Simulation summary

formula	space group	case	method	remark	result
Ti₄GaS₈	F4̄3m	(001) face, 9.8 Å film	DFT-LDA	-	average DOS within approximately ±0.2 eV of the Fermi level 0.511 states/eV per atom
Rh₅Zn₄Si	P4/mmm	(101) face, 8.7 Å film	r2SCAN+D3(BJ)	-	computed E_gap 0.00 eV
TaMoS2Se2	Pmc21	sheet, 2 layers	optB88-vdW	-	average DOS within approximately ±0.2 eV of the Fermi level 0.522 states/eV per atom
SrLaAuSTe₂	Cmcm	substitutional sodium impurity at the strontium site (Na_Sr), 1 in 6	r2SCAN meta-GGA	doubtful: the cells may differ in a second way, such as a distortion that only some of them made, so their differences needn't come from the stated change	substitution energy E_sub 2.69 eV
Sn₄Si₃Ge₅	Cm	-	AM05	-	average DOS within approximately ±0.4 eV of the Fermi level 0.118 states/eV per atom
ScNb₂O₆	P2₁/c	(010) face, 7.1 Å film	HSE06 hybrid DFT	-	average DOS within approximately ±0.2 eV of the Fermi level 0.126 states/eV per atom
Cu₂P	P4/nmm	(101) face, 12.2 Å film	mBEEF	-	average DOS within approximately ±0.2 eV of the Fermi level 0.300 states/eV per atom
Sn₅C₃Ge₂	P3m1	neutral germanium vacancy (V_Ge) (site 1 of 2), 30-atom cell, from the pure elements	optB88-vdW	doubtful: it includes the strain energy of another functional's geometry	defect formation energy -1.67 eV
HfPo	Fm3̄m	(001) face, 11.9 Å film	r2SCAN+SOC	-	average DOS within approximately ±0.2 eV of the Fermi level 0.823 states/eV per atom
CoCuCrS₄	P222	-	optPBE-vdW	-	enthalpy of formation -0.54 eV atom⁻¹
Sc4BiSe2	P21/m	Sn substituting for Bi, 1 in 4	DFT (PBEsol)	-	average DOS within approximately ±0.4 eV of the Fermi level 0.668 states/eV per atom
LaY₂Ga₆	P3̄1m	substitutional tin impurity at the gallium site (Sn_Ga), 1 in 18	DFT-LDA	-	average DOS within approximately ±0.4 eV of the Fermi level 0.420 states/eV per atom